First-principles data

DFT (LDA) run on CH4 in I-43m finished: ΔH_f = -0.3 eV per atom
DFT-r2SCAN run on Ag12Sn3Sb in Fmm2 (remark: doubtful: it includes the strain energy of another functional's geometry) finished: ΔH_f = 0.0 eV per atom
DFT-PBEsol run on TiTaNb in P3m1 finished: ΔH_f = 0.0 eV per atom
DFT (LDA) run on FeGa in Pm-3m, no. 221 finished: ΔH_f = -0.1 eV per atom
DFT (LDA) run on ordered Ta3Al0.5Ga0.5 in Amm2, no. 38 (remark: doubtful: it includes the strain energy of another functional's geometry) finished: ΔH_f = -0.1 eV per atom
r²SCAN+rVV10 run on WOBr2I2 in P1, no. 1 finished: ΔH_f = -1.1 eV per atom
DFT (LDA) run on TiMoInC in P63mc, no. 186 (remark: doubtful: it includes the strain energy of another functional's geometry) finished: ΔH_f = -0.5 eV per atom
r²SCAN+rVV10 run on InBNP in C2/m finished: ΔH_f = -0.2 eV per atom
SevenNet-l3i5 (machine-learned potential) run on TmAuGe in P63mc, no. 186 finished: ΔH_f = -0.8 eV per atom
DFT-PBEsol run on MgY2Ni9 in R3m, no. 160 finished: ΔH_f = -0.4 eV per atom
optPBE-vdW run on NbMo in C2/m, no. 12 finished: ΔH_f = -0.1 eV per atom
r²SCAN+rVV10 run on NbVS2Se2 in P-3m1 finished: ΔH_f = -1.1 eV per atom